Relaxed structures from a DFT study of an O vacancy in amorphous In2O3

They can include metastable forms and reference structures, such as a clean host or a free molecule. Learned potentials proposed many of the starting structures, and made any amorphous part.

A periodic cell (72 In and 107 O atoms, charge +2), relaxed in r2SCAN:
179
Lattice="13.4489 0 0 0 13.4489 0 0 0 13.4489" pbc="T T T"
O 9.352 6.712 0.053
O 8.732 3.919 0.174
In 4.854 10.098 0.164
In 2.334 12.448 0.154
O 10.332 1.018 0.296
In 2.283 7.667 0.323
In 13.223 10.457 0.404
O 13.368 1.759 0.459
In 12.18 0.057 0.807
O 3.125 0.785 0.847
In 10.589 8.363 0.873
In 7.586 12.273 1.022
O 6.9 0.8 1.141
In 5.001 1.49 1.142
In 1.872 2.388 1.135
O 3.448 6.014 1.079
In 10.155 2.858 1.217
In 7.796 5.525 1.208
O 6.923 7.545 1.154
O 1.261 9.239 1.325
O 6.647 10.485 1.314
O 3.567 11.322 1.274
O 0.545 12.314 1.308
O 0.792 6.512 1.386
In 12.622 5.123 1.573
O 4.019 8.668 1.552
O 3.923 3.276 1.656
O 12.07 9.603 1.991
O 11.538 6.835 2.077
O 0.772 3.823 2.158
In 4.974 7.001 2.278
O 6.12 5.153 2.578
In 7.469 9.062 2.607
O 11.41 3.714 2.729
In 2.74 10.03 2.699
In 13.355 7.973 2.799
O 9.525 8.784 2.755
O 12.148 0.499 2.872
O 8.859 2.807 2.886
In 2.018 5.39 2.866
O 8.319 12.668 2.932
In 7.69 1.212 3.149
O 8.852 5.689 3.152
O 1.418 1.342 3.328
In 12.948 2.383 3.264
In 0.48 12.875 3.433
O 5.657 1.842 3.541
In 4.831 3.756 3.466
In 11.017 10.187 3.599
O 3.541 6.458 3.796
O 0.258 6.042 3.892
In 10.369 6.986 3.868
O 6.354 7.668 3.888
O 2.053 11.639 4.033
O 1.347 8.853 4.059
O 12.735 11.322 4.323
In 9.891 3.843 4.391
O 2.949 3.863 4.391
In 7.107 5.78 4.389
O 11.862 8.428 4.529
O 3.885 9.706 4.476
O 7.353 10.061 4.5
O 5.559 12.564 4.821
In 7.66 12.117 4.874
O 9.931 11.147 5.048
In 2.002 2.154 5.192
O 0.036 3.111 5.164
In 2.788 7.8 5.225
O 7.746 0.815 5.343
O 5.57 4.512 5.337
O 11.007 5.445 5.327
In 5.647 9.121 5.396
In 3.686 11.858 5.389
In 5.533 1.04 5.535
In 0.858 10.306 5.513
O 10.493 2.208 5.571
O 8.279 4.625 5.707
O 9.503 7.732 5.74
In 13.274 5.321 5.762
O 13.233 0.202 5.874
In 11.66 12.13 5.943
O 3.385 0.697 6.006
In 3.573 4.886 6.212
In 8.759 9.643 6.169
O 4.598 7.495 6.312
O 1.931 6.112 6.389
In 11.526 8.353 6.618
In 12.254 2.244 6.734
O 12.595 10.238 6.829
O 2.058 11.522 6.809
O 1.913 8.891 6.865
O 4.755 10.691 6.858
O 7.888 11.458 6.924
In 9.168 1.283 6.965
In 9.467 5.918 6.987
O 2.44 3.132 7.102
O 7.046 8.796 7.105
In 6.657 4.052 7.166
O 12.92 6.935 7.229
O 5.563 2.093 7.364
O 12.884 4.179 7.546
O 10.65 12.963 7.471
In 1.048 13.204 7.516
O 4.823 5.079 7.876
O 7.498 5.966 7.945
O 10.165 10.012 7.897
In 5.758 7.297 7.981
O 8.078 2.861 8.137
In 3.238 9.961 8.142
In 3.63 1.704 8.191
In 1.363 7.327 8.177
In 6.407 10.621 8.188
O 0.1 1.544 8.32
O 10.807 1.904 8.316
O 10.552 7.373 8.29
O 8.164 0.281 8.536
O 10.251 4.772 8.517
In 9.203 11.954 8.638
In 1 3.463 8.804
In 12.063 5.701 8.875
In 12.238 10.361 8.91
O 2.487 0.132 8.987
O 13.169 12.214 9.023
O 5.164 9.16 9.073
In 6.748 1.544 9.349
O 0.909 5.674 9.351
In 11.829 0.522 9.524
O 2.812 8.185 9.496
In 9.427 8.691 9.479
In 9.671 3.109 9.573
O 6 12.076 9.607
O 0.131 8.891 9.662
O 2.974 3.197 9.779
O 8.174 10.42 9.803
In 4.465 4.758 9.895
O 2.692 11.04 9.911
O 4.791 1.144 10.018
In 7.574 5.679 10.023
O 5.663 6.59 10.003
O 6.312 3.821 10.146
In 4.177 12.533 10.442
O 11.053 9.611 10.514
O 10.332 12.569 10.477
In 1.105 12.633 10.616
O 0.174 3.712 10.798
O 8.429 7.428 10.774
In 4.632 8.145 10.845
O 11.627 6.147 10.926
O 10.824 2.064 11.045
O 8.859 4.429 11.019
In 1.807 9.378 10.992
O 7.915 1.71 11.142
O 13.102 0.541 11.215
In 12.521 7.947 11.261
In 6.881 11.162 11.323
In 1.462 5.266 11.396
In 3.422 2.012 11.529
O 3.537 5.657 11.529
O 2.703 0.019 11.741
In 9.475 0.581 11.867
O 1.056 7.313 11.97
O 6.174 9.192 12.03
In 10.285 10.929 12.014
In 12.661 2.462 12.082
In 7.146 3.364 12.171
O 1.077 11.062 12.171
In 10.249 5.272 12.291
O 3.394 8.904 12.332
O 5.135 11.8 12.283
O 8.402 12.203 12.51
O 5.144 2.571 12.693
O 2.363 3.445 12.734
In 7.816 8.073 12.699
O 6.341 5.135 13.027
O 12.093 8.889 12.961
O 9.223 9.545 13.166
In 4.282 4.558 13.306
O 11.594 11.758 13.347
O 11.644 4.116 13.374

A periodic cell (72 In and 107 O atoms, charge +2), relaxed in HSE06:
179
Lattice="13.4489 0 0 0 13.4489 0 0 0 13.4489" pbc="T T T"
O 9.366 6.718 0.035
O 8.732 3.928 0.181
In 4.862 10.088 0.16
In 2.339 12.445 0.155
O 10.355 1.046 0.275
In 2.28 7.658 0.325
O 13.378 1.756 0.423
In 13.232 10.447 0.407
In 12.191 0.064 0.79
O 3.104 0.769 0.89
In 10.607 8.359 0.878
In 7.56 12.275 1.039
In 4.979 1.485 1.093
In 1.868 2.389 1.103
O 3.45 6.009 1.06
O 6.943 7.547 1.139
O 6.854 0.782 1.181
In 10.152 2.867 1.22
In 7.793 5.537 1.196
O 1.271 9.228 1.326
O 6.657 10.473 1.312
O 3.557 11.294 1.251
O 0.549 12.306 1.294
O 0.793 6.505 1.414
O 4.028 8.66 1.537
In 12.624 5.115 1.588
O 3.948 3.258 1.65
O 12.084 9.596 2.002
O 11.544 6.829 2.09
O 0.784 3.809 2.156
In 4.964 6.995 2.269
O 6.112 5.161 2.574
In 7.479 9.053 2.605
O 11.423 3.694 2.726
O 9.532 8.778 2.748
In 2.748 10.017 2.695
O 12.181 0.499 2.844
In 13.36 7.96 2.812
O 8.888 2.772 2.902
In 2.008 5.386 2.877
O 8.278 12.673 2.946
O 8.843 5.695 3.143
In 7.673 1.214 3.171
In 12.962 2.374 3.275
O 1.403 1.32 3.374
In 0.487 12.853 3.406
In 4.841 3.75 3.462
O 5.68 1.867 3.604
In 11.039 10.162 3.614
O 3.516 6.481 3.77
O 0.26 6.022 3.91
In 10.363 6.981 3.867
O 6.353 7.668 3.868
O 2.057 11.628 4.021
O 1.343 8.851 4.068
O 12.74 11.33 4.343
In 9.89 3.836 4.4
O 2.966 3.866 4.391
In 7.1 5.783 4.37
O 11.864 8.409 4.534
O 3.886 9.701 4.468
O 7.349 10.056 4.497
In 7.626 12.108 4.878
O 5.538 12.567 4.851
O 9.947 11.107 5.048
In 2.013 2.166 5.194
O 0.032 3.093 5.175
In 2.793 7.803 5.223
O 5.57 4.534 5.331
O 10.994 5.446 5.315
O 7.744 0.789 5.358
In 5.645 9.118 5.38
In 3.67 11.856 5.391
In 0.853 10.305 5.514
In 5.536 1.038 5.556
O 10.475 2.234 5.61
O 8.274 4.657 5.7
O 9.518 7.744 5.747
In 13.263 5.311 5.768
O 13.167 0.194 5.944
O 3.388 0.714 6.017
In 11.642 12.109 5.962
In 3.576 4.875 6.216
In 8.758 9.646 6.176
O 4.604 7.506 6.303
O 1.952 6.116 6.389
In 11.529 8.349 6.619
In 12.247 2.234 6.746
O 12.591 10.223 6.845
O 2.034 11.537 6.794
O 1.915 8.893 6.863
O 4.732 10.688 6.858
O 7.873 11.445 6.921
In 9.16 1.264 6.974
In 9.462 5.933 6.985
O 2.442 3.135 7.099
O 7.035 8.798 7.085
In 6.665 4.062 7.151
O 12.925 6.937 7.229
O 5.558 2.111 7.363
O 10.585 12.953 7.443
O 12.889 4.181 7.545
In 1.015 13.2 7.535
O 4.832 5.08 7.866
O 10.16 10.023 7.916
O 7.501 5.967 7.955
In 5.762 7.295 7.964
O 8.077 2.872 8.139
In 3.231 9.963 8.137
In 3.624 1.69 8.174
In 1.379 7.319 8.162
In 6.391 10.613 8.171
O 0.088 1.559 8.336
O 10.797 1.882 8.329
O 10.55 7.389 8.289
O 8.128 0.282 8.537
O 10.274 4.782 8.488
In 9.177 11.963 8.643
In 0.999 3.459 8.8
In 12.067 5.72 8.863
In 12.237 10.357 8.926
O 2.458 0.146 8.984
O 5.161 9.144 9.046
O 13.15 12.215 9.048
O 0.91 5.678 9.337
In 6.751 1.574 9.352
In 11.823 0.533 9.546
In 9.686 3.139 9.549
O 2.8 8.204 9.487
In 9.448 8.71 9.498
O 5.978 12.022 9.616
O 0.127 8.911 9.704
O 2.988 3.188 9.752
O 8.182 10.433 9.813
In 4.475 4.752 9.876
O 2.705 11.05 9.9
O 4.795 1.124 9.989
In 7.564 5.701 10.029
O 5.649 6.599 9.99
O 6.318 3.839 10.156
O 11.055 9.638 10.535
In 4.184 12.524 10.457
O 10.309 12.603 10.492
In 1.108 12.654 10.622
O 0.207 3.715 10.807
O 8.41 7.453 10.763
In 4.653 8.175 10.824
O 11.627 6.166 10.911
O 10.82 2.094 11.04
O 8.87 4.453 11.002
In 1.823 9.399 10.986
O 13.104 0.557 11.206
O 7.896 1.717 11.161
In 12.543 7.942 11.28
In 6.889 11.166 11.325
In 1.474 5.276 11.367
In 3.431 2.014 11.491
O 3.536 5.597 11.51
O 2.719 0.023 11.744
In 9.466 0.61 11.869
O 1.067 7.284 11.983
O 6.188 9.196 12.029
In 10.282 10.963 12.022
In 12.658 2.477 12.069
In 7.149 3.378 12.168
O 1.092 11.072 12.166
In 10.258 5.278 12.284
O 3.402 8.885 12.311
O 5.145 11.786 12.283
O 8.392 12.216 12.533
O 5.14 2.555 12.667
O 2.388 3.407 12.728
In 7.842 8.098 12.7
O 6.33 5.105 13.046
O 12.129 8.86 12.986
O 9.262 9.543 13.157
In 4.276 4.542 13.3
O 11.618 11.759 13.339
O 11.645 4.139 13.378

A periodic cell (72 In and 108 O atoms), relaxed in r2SCAN:
180
Lattice="13.4489 0 0 0 13.4489 0 0 0 13.4489" pbc="T T T"
O 8.718 3.898 0.079
O 9.276 6.702 0.084
In 4.857 10.086 0.144
O 10.323 1.014 0.29
In 2.325 7.673 0.285
In 2.301 12.486 0.252
O 13.358 1.813 0.395
In 13.191 10.521 0.416
In 12.197 0.129 0.837
In 10.538 8.371 0.813
In 7.491 12.251 0.899
O 3.091 0.727 1.108
O 6.877 0.785 1.059
In 10.188 2.878 1.127
O 3.421 5.988 1.07
O 6.846 7.514 1.097
In 4.972 1.481 1.183
In 1.853 2.372 1.153
In 7.722 5.47 1.177
O 0.772 6.505 1.274
O 1.231 9.262 1.291
O 6.612 10.451 1.279
O 3.585 11.31 1.272
O 0.499 12.34 1.414
O 3.96 8.655 1.531
O 3.921 3.297 1.649
In 12.6 5.15 1.593
O 12.026 9.58 2.021
O 11.5 6.9 2.11
O 0.743 3.816 2.172
In 4.939 6.977 2.247
In 7.397 9.033 2.55
O 6.135 5.182 2.606
In 13.399 7.99 2.625
O 9.456 8.831 2.634
O 11.397 3.724 2.689
In 2.708 10.047 2.687
O 8.896 2.714 2.779
In 2.009 5.376 2.813
O 8.247 12.583 2.828
O 12.11 0.548 2.902
In 7.708 1.139 3.035
O 8.839 5.574 3.064
O 1.341 1.372 3.405
In 12.899 2.419 3.373
In 4.859 3.773 3.448
O 5.671 1.831 3.451
In 10.877 10.307 3.548
In 0.416 12.883 3.553
O 0.175 6.078 3.749
O 3.476 6.494 3.739
In 10.202 7.002 3.849
O 6.242 7.705 3.805
O 2.038 11.628 4.046
O 1.226 8.855 4.058
O 2.954 3.88 4.348
In 9.834 3.851 4.262
O 12.698 11.202 4.306
In 7.169 5.874 4.455
O 3.841 9.687 4.455
O 7.39 10.004 4.462
O 5.601 12.492 4.776
In 7.743 12.066 4.853
O 10.859 8.699 4.955
O 9.913 11.471 4.966
O 7.753 0.808 5.23
In 1.988 2.208 5.205
In 2.751 7.823 5.172
O 13.417 3.2 5.257
O 5.58 4.554 5.288
O 10.971 5.459 5.253
In 5.527 0.987 5.413
O 8.657 7.18 5.431
In 5.614 9.1 5.365
In 3.69 11.863 5.385
O 10.515 2.313 5.568
In 0.879 10.325 5.562
O 8.244 4.35 5.672
In 13.259 5.433 5.677
O 13.333 0.005 5.753
O 3.407 0.669 5.914
In 11.684 12.112 5.949
In 8.747 9.324 5.988
In 3.597 4.94 6.17
O 1.909 6.099 6.21
O 4.567 7.417 6.255
In 9.031 1.487 6.813
O 4.757 10.678 6.825
O 7.934 11.295 6.848
O 2.097 11.54 6.848
In 9.416 5.723 6.898
O 13.031 7.099 6.942
In 11.6 8.478 6.871
O 1.961 8.878 6.858
O 12.677 10.309 6.92
In 12.053 2.719 6.957
O 2.556 3.108 7.044
In 6.611 3.981 7.134
O 6.984 8.737 7.063
O 5.638 1.965 7.278
In 1.07 13.303 7.468
O 13.078 4.466 7.647
O 9.999 9.684 7.669
O 4.875 5.002 7.81
In 5.751 7.232 7.913
O 11.087 12.373 7.911
O 7.505 5.854 7.963
In 3.736 1.664 8.149
In 1.419 7.202 8.089
In 6.423 10.577 8.135
O 0.052 1.718 8.183
O 10.685 1.654 8.25
O 8.004 2.806 8.193
O 10.44 4.389 8.233
O 10.446 7.133 8.163
In 3.203 10.011 8.166
O 8.242 0.179 8.261
In 9.197 11.832 8.535
In 1.184 3.506 8.762
O 2.492 0.225 8.923
O 2.227 5.429 9.04
In 11.886 5.678 9.018
O 5.124 9.173 9.013
In 12.193 10.758 8.956
O 13.409 12.429 9.087
In 6.822 1.271 9.268
In 9.364 8.519 9.399
In 11.95 0.557 9.541
O 2.684 8.315 9.536
In 9.632 2.985 9.59
O 6.186 12.076 9.612
O 0.017 6.848 9.652
O 8.195 10.326 9.687
O 3.059 2.987 9.751
In 4.196 4.834 9.799
O 5.491 6.601 9.915
O 4.912 1.036 9.995
O 0.071 9.616 10.01
O 2.879 11.144 9.989
In 7.355 5.601 10.053
O 6.107 3.862 10.228
O 10.907 9.623 10.303
O 10.438 12.542 10.522
O 0.137 4.095 10.642
In 4.401 12.483 10.589
In 1.312 12.772 10.625
O 8.236 7.38 10.7
In 4.557 8.197 10.773
O 8.83 4.418 10.899
O 8.054 1.692 10.994
O 10.956 2.083 11.006
In 1.391 5.801 10.999
O 11.216 6.399 10.962
O 13.365 0.81 11.114
In 12.473 8.108 11.094
In 1.81 9.57 11.083
In 7.048 11.046 11.307
In 3.539 1.975 11.5
O 3.434 5.722 11.611
O 2.918 0 11.833
In 9.585 0.537 11.851
In 12.854 2.669 11.994
O 1.025 7.629 12.034
O 6.155 9.169 11.967
In 10.39 10.838 12.005
In 7.099 3.299 12.094
In 10.138 5.263 12.289
O 3.431 8.988 12.332
O 1.146 11.273 12.297
O 5.41 11.825 12.378
O 8.477 12.183 12.475
O 5.199 2.485 12.727
O 2.413 3.243 12.739
In 7.755 8.008 12.66
O 11.932 9.102 12.83
O 6.298 5.079 13.006
O 9.146 9.517 13.059
In 4.198 4.521 13.248
O 11.643 4.17 13.341
O 11.59 11.833 13.362

A periodic cell (72 In and 107 O atoms, charge +2), relaxed in r2SCAN:
179
Lattice="13.4489 0 0 0 13.4489 0 0 0 13.4489" pbc="T T T"
In 5.164 0.694 0.077
O 9.016 3.86 0.183
In 2.392 7.695 0.309
In 4.968 10.257 0.282
In 2.228 12.58 0.277
In 13.252 10.427 0.414
O 4.025 6.437 0.482
O 9.76 0.505 0.552
O 12.11 1.886 0.81
In 10.638 8.328 0.87
O 3.367 0.714 1.043
In 8.042 12.353 1.027
O 6.91 0.649 1.107
In 11.814 13.304 1.104
In 7.955 5.52 1.177
O 7.053 7.578 1.161
O 3.484 11.337 1.226
In 10.108 2.536 1.339
O 1.306 9.198 1.338
O 6.841 10.631 1.297
O 1.038 6.402 1.377
O 0.439 12.383 1.351
In 2.146 2.293 1.476
In 12.684 5.084 1.632
O 3.544 3.871 1.684
O 4.197 8.841 1.663
O 12.116 9.575 1.979
O 11.631 6.829 2.066
O 0.691 3.659 2.187
In 5.074 7.045 2.182
O 6.172 5.115 2.465
In 7.512 9.131 2.602
O 11.316 3.728 2.747
In 2.786 10.022 2.732
In 0.003 7.916 2.762
O 9.562 8.729 2.755
O 8.775 2.713 2.934
In 2.052 5.197 2.877
O 8.397 12.72 3.043
O 12.058 0.338 3.13
In 7.477 1.177 3.116
O 8.876 5.653 3.149
In 12.819 2.308 3.219
O 1.4 1.284 3.311
In 4.841 3.738 3.368
O 3.546 6.457 3.595
In 11.068 10.08 3.618
In 0.486 12.824 3.552
O 5.6 1.891 3.696
O 0.258 5.947 3.809
In 10.413 6.934 3.86
O 6.393 7.666 3.851
O 1.387 8.809 4.057
O 2.09 11.597 4.077
In 7.08 5.764 4.335
O 12.78 11.203 4.324
O 2.972 3.781 4.395
In 9.835 3.832 4.382
O 11.924 8.34 4.524
O 3.909 9.664 4.535
O 7.337 10.061 4.514
In 7.654 12.123 4.914
O 5.54 12.556 4.879
O 9.968 11.042 5.038
O 13.426 3.024 5.135
In 1.947 2.113 5.204
In 2.846 7.721 5.157
O 5.552 4.557 5.301
O 10.994 5.419 5.324
O 7.7 0.796 5.384
In 5.677 9.036 5.422
In 0.897 10.242 5.546
In 3.714 11.789 5.452
In 5.513 1.034 5.587
O 10.441 2.24 5.619
O 8.239 4.673 5.72
In 13.221 5.305 5.686
O 9.528 7.711 5.733
O 13.356 0.075 5.812
In 11.672 12.116 5.866
O 3.302 0.641 6.12
In 8.751 9.609 6.147
In 3.602 4.835 6.217
O 1.934 6.063 6.327
O 4.628 7.366 6.291
In 11.509 8.354 6.603
In 12.175 2.269 6.752
O 1.987 8.838 6.826
O 12.613 10.219 6.825
O 4.792 10.613 6.905
O 7.896 11.405 6.937
O 2.089 11.47 6.89
In 9.123 1.251 6.964
O 2.45 3.125 7.043
In 9.39 5.921 7.027
O 7.073 8.694 7.12
In 6.649 4.063 7.164
O 12.917 6.941 7.183
O 5.545 2.178 7.316
O 10.556 12.998 7.273
O 12.856 4.198 7.475
In 1.082 13.19 7.53
O 10.19 10.002 7.889
O 4.772 5.006 7.968
O 8.092 2.852 8.131
O 7.451 5.913 8.106
In 5.688 7.168 8.051
In 1.373 7.312 8.117
O 0.103 1.563 8.234
In 3.65 1.65 8.16
In 3.263 9.915 8.168
In 6.458 10.527 8.214
O 10.503 7.359 8.286
O 10.806 1.838 8.419
O 10.285 4.685 8.423
O 8.119 0.227 8.553
In 1.02 3.545 8.626
In 9.267 11.972 8.597
In 12.013 5.735 8.782
In 12.214 10.366 8.885
O 13.142 12.229 9.043
O 2.388 0.192 9.144
O 5.226 9.025 9.069
In 6.785 1.597 9.339
O 0.867 5.669 9.296
In 9.357 8.684 9.442
O 2.817 8.152 9.479
In 9.679 3.098 9.609
O 0.132 8.913 9.627
In 11.987 0.639 9.652
O 2.868 3.017 9.659
O 5.84 11.84 9.682
O 4.876 1.087 9.841
O 8.201 10.465 9.783
O 2.735 11.011 9.943
In 4.394 4.506 9.998
O 6.332 3.757 10.221
In 7.415 5.666 10.244
O 5.427 6.464 10.184
O 10.491 12.583 10.432
In 4.141 12.668 10.437
O 11.024 9.556 10.478
In 1.106 12.38 10.633
O 0.374 3.512 10.756
O 11.72 6.144 10.836
O 8.233 7.525 10.751
In 4.73 8.249 10.915
O 8.95 4.48 11.009
In 1.827 9.302 10.986
O 8.085 1.728 11.086
O 0.05 0.712 11.158
In 1.965 1.868 11.166
O 10.964 2.029 11.208
In 12.491 7.989 11.207
In 6.911 11.259 11.339
In 1.206 5.358 11.359
O 3.227 4.878 11.681
O 2.666 13.375 11.818
In 9.565 0.518 11.864
O 1.077 7.363 11.956
In 10.315 10.876 11.964
O 6.19 9.386 12.107
In 7.334 3.308 12.238
O 1.006 10.931 12.163
In 10.388 5.242 12.3
O 3.447 9.011 12.337
In 12.735 2.577 12.378
O 8.501 12.125 12.383
O 5.29 12.262 12.436
In 7.841 8.127 12.727
O 5.402 2.659 12.883
O 6.644 5.215 12.881
O 12.114 8.878 12.942
O 1.351 2.466 13.033
O 12.129 4.514 13.142
O 9.283 9.546 13.201
In 4.566 4.564 13.333
O 11.627 11.73 13.286
O 9.435 6.709 13.441

A periodic cell (72 In and 107 O atoms, charge +2), relaxed in HSE06:
179
Lattice="13.4489 0 0 0 13.4489 0 0 0 13.4489" pbc="T T T"
In 5.226 0.742 0.072
O 9.003 3.862 0.193
In 2.326 7.644 0.241
In 5.035 10.3 0.322
In 13.283 10.38 0.397
In 2.286 12.676 0.354
O 9.775 0.497 0.542
O 3.989 6.467 0.528
O 12.089 1.88 0.768
In 10.661 8.316 0.876
O 6.928 0.674 1.149
O 3.437 0.785 1.051
In 8.075 12.401 1.054
In 11.854 13.305 1.062
In 7.961 5.541 1.18
O 7.082 7.592 1.159
O 3.477 11.32 1.19
In 10.111 2.536 1.332
O 1.368 9.172 1.318
O 6.923 10.659 1.292
O 0.474 12.366 1.311
O 1.008 6.393 1.388
In 2.158 2.33 1.455
In 12.669 5.077 1.619
O 3.548 3.896 1.689
O 4.387 8.942 1.761
O 12.164 9.553 1.995
O 11.629 6.811 2.091
O 0.695 3.667 2.169
In 5.074 7.069 2.198
O 6.159 5.136 2.474
In 7.518 9.137 2.607
O 11.334 3.705 2.744
O 9.575 8.737 2.743
In 2.821 10.002 2.72
In 0.011 7.896 2.769
In 2.048 5.212 2.884
O 8.816 2.691 2.95
O 12.112 0.345 3.074
O 8.869 5.654 3.15
O 8.369 12.739 3.085
In 7.486 1.197 3.157
In 12.845 2.309 3.209
O 1.418 1.288 3.302
In 4.837 3.76 3.378
O 3.524 6.493 3.583
In 11.101 10.053 3.622
In 0.493 12.82 3.55
O 5.625 1.936 3.73
O 0.274 5.937 3.832
In 10.402 6.936 3.86
O 6.413 7.665 3.862
O 1.39 8.814 4.042
O 2.099 11.595 4.046
In 7.08 5.764 4.332
O 12.784 11.212 4.333
O 2.976 3.799 4.4
In 9.845 3.83 4.386
O 11.923 8.316 4.531
O 7.326 10.068 4.515
O 3.897 9.672 4.561
In 7.595 12.126 4.929
O 5.502 12.577 4.899
O 10.002 10.984 5.049
O 13.426 2.993 5.134
In 1.957 2.129 5.197
In 2.836 7.73 5.162
O 5.543 4.584 5.31
O 10.982 5.419 5.307
O 7.672 0.789 5.413
In 5.671 9.031 5.416
In 0.892 10.245 5.528
In 3.698 11.776 5.452
In 5.491 1.05 5.596
O 10.422 2.257 5.648
O 8.233 4.69 5.721
In 13.197 5.295 5.684
O 9.529 7.723 5.74
O 13.322 0.046 5.845
In 11.665 12.077 5.897
O 3.295 0.676 6.125
In 3.596 4.84 6.234
In 8.742 9.617 6.152
O 1.943 6.074 6.327
O 4.617 7.387 6.298
In 11.501 8.345 6.598
In 12.167 2.253 6.75
O 1.96 8.85 6.81
O 12.607 10.193 6.825
O 4.775 10.622 6.923
O 7.877 11.401 6.939
O 2.07 11.486 6.866
In 9.109 1.243 6.972
O 2.446 3.136 7.048
In 9.373 5.94 7.024
O 7.054 8.709 7.105
In 6.644 4.07 7.161
O 12.894 6.918 7.171
O 10.511 12.988 7.25
O 5.528 2.199 7.314
O 12.843 4.187 7.463
In 1.058 13.182 7.552
O 10.191 10.023 7.925
O 4.77 5.012 7.976
In 5.673 7.175 8.048
O 8.079 2.854 8.139
O 7.437 5.922 8.099
In 1.348 7.31 8.09
In 3.248 9.909 8.15
O 0.088 1.562 8.233
In 3.641 1.657 8.164
In 6.443 10.521 8.219
O 10.485 7.379 8.283
O 10.798 1.83 8.423
O 10.274 4.706 8.41
O 8.112 0.232 8.571
In 1.011 3.532 8.608
In 9.252 11.975 8.595
In 11.999 5.743 8.77
In 12.225 10.331 8.889
O 13.122 12.208 9.041
O 5.225 9.012 9.071
O 2.361 0.215 9.165
O 0.872 5.643 9.257
In 6.785 1.606 9.351
O 2.803 8.148 9.414
In 9.382 8.709 9.476
In 9.683 3.118 9.586
O 0.096 8.826 9.582
In 11.968 0.633 9.654
O 2.863 3.013 9.675
O 5.805 11.792 9.711
O 4.879 1.052 9.809
O 8.198 10.479 9.789
O 2.72 11.005 9.921
In 4.409 4.504 9.999
O 6.338 3.778 10.228
In 7.422 5.687 10.224
O 5.438 6.479 10.187
In 4.119 12.656 10.44
O 11.045 9.577 10.516
O 10.47 12.609 10.451
In 1.066 12.321 10.652
O 0.391 3.499 10.761
O 11.693 6.155 10.812
O 8.231 7.542 10.756
In 4.772 8.271 10.927
In 1.831 9.249 10.928
O 8.947 4.491 10.996
O 0.024 0.676 11.139
O 8.048 1.733 11.116
In 1.922 1.801 11.119
O 10.954 2.041 11.195
In 12.492 7.981 11.214
In 1.265 5.33 11.288
In 6.917 11.286 11.347
O 3.268 4.9 11.683
O 2.617 13.298 11.827
In 9.546 0.547 11.861
O 1.088 7.299 11.908
O 0.82 10.761 12.001
In 10.313 10.924 11.966
O 6.202 9.418 12.131
In 7.338 3.345 12.238
In 10.381 5.252 12.289
O 3.429 8.956 12.306
In 12.731 2.586 12.365
O 8.499 12.14 12.396
O 5.313 12.318 12.445
In 7.87 8.149 12.735
O 5.422 2.7 12.898
O 6.641 5.231 12.91
O 1.345 2.361 13.016
O 12.202 8.741 13.01
O 12.092 4.499 13.145
O 9.347 9.523 13.159
O 11.63 11.676 13.336
In 4.584 4.608 13.352
O 9.445 6.705 13.441
